## aqueous conversion of [Zr(C4H4O5)(H2O)5]²⁺ (distorted capped trigonal prismatic, singlet, ligand bound by 1 alcohol O and 1 carboxyl O, protonated at carboxyl O) to [Zr(C4H4O5)(H2O)6]²⁺ (dodecahedral, singlet, ligand bound by 1 alcohol O and 1 carboxyl O, protonated at carboxyl O), balanced by liquid water; ligand, in any protonation state: L-malate
LC-ωPBE-D3(BJ)/SMD//B3LYP-D4 with no outer waters results
remark: not checked against measurements
ΔG°(25 °C): 9.1 kJ/mol

## aqueous conversion of [Y(C2H6O7P2)(H2O)7]⁺ (capped square antiprismatic, singlet, ligand bound by 2 phosphoryl O, protonated at alcohol O and phosphoryl O ×2) to [Y(C2H6O7P2)(H2O)5]⁺ (capped trigonal prismatic, singlet, ligand bound by 2 phosphoryl O, protonated at alcohol O and phosphoryl O ×2), balanced by liquid water; ligand, in any protonation state: 1-hydroxyethane-1,1-diphosphonate
PBE0-D3(BJ)/SMD//B3LYP-D4 with no outer waters results
remark: not checked against measurements
ΔG°(25 °C): -19.2 kJ/mol